Compound & Space group & System & Method & Remark & Result \\
\hline
orthorhombic bismuth tungstate & Pca21 & - & hybrid DFT (HSE06) & - & computed minimum direct band gap 3.37 eV \\
(001)-oriented TiW2Au surface & P4/nmm & - & DFT (r2SCAN) & - & work function 4.96 eV \\
Ti2TaZnC2 & P63/mmc & - & DFT (r2SCAN) & - & bulk modulus K 169 GPa \\
BaHf2S4 & P21/m & - & DFT (r2SCAN) & - & rigidity modulus 32 GPa; elastic modulus 82 GPa \\
BaLaAu3Zn & P21/m & - & DFT (r2SCAN) & - & mass per unit volume 9.93 g/cm3; energy relative to the most stable decomposition products -10 meV per atom; cohesive energy 3.73 eV per atom; DOS at the Fermi level 0.64 per eV per atom \\
Pd15BeZnBi7 & P1 & - & DFT (r2SCAN) & - & formation energy per atom -0.24 eV per atom \\
AgInSiSe4 & I-4 & Ga on Si's site & the study of a defect (r2SCAN, against HSE06's band edges, with one trapped carrier's self-interaction removed) & - & defect formation energy at mid-gap under the most favorable growth conditions 0.17 eV \\
CuHf2CS2 & P3m1 & - & DFT (r2SCAN) & - & V/N 15.7 Å³ per atom \\
Ca3Zn2Ta2SiO12 & I41/acd & - & r2SCAN+U, scaled to measurement & - & r²SCAN+U emission energy Eem of Mn²⁺ 2.00 eV \\
Ca7Cu8NiO16 & Amm2 & - & r2SCAN+U & - & formation energy per atom -1.88 eV per atom \\
NaCuS & P63/mmc & - & DFT (r2SCAN) & - & formation energy per atom -0.80 eV per atom \\
(001)-oriented Zn3Ge5Re4O6N10 surface & Cm & - & DFT (r2SCAN) & may be polar & specific surface energy 1.67 J/m^2 \\
TlMg3Te24O52 & R3 & nonmagnetic calculation & DFT (r2SCAN) & - & V/N 14.8 Å³ per atom \\
Cs3Sc8Th3Se16 & R-3m & - & DFT (PBEsol) & - & mass per unit volume 5.72 g/cm3; energy relative to the most stable decomposition products 34 meV per atom; DOS at the Fermi level 0.43 per eV per atom \\
Ni2GeAs2TeO12 & P312 & - & hybrid DFT (HSE06) & - & computed energy band gap 4.44 eV \\
Cu14MgO16 & P-1 & - & r2SCAN+U+rVV10 & - & mass per unit volume 6.22 g/cm3; energy relative to the most stable decomposition products 73 meV per atom; DOS at the Fermi level 0.17 per eV per atom \\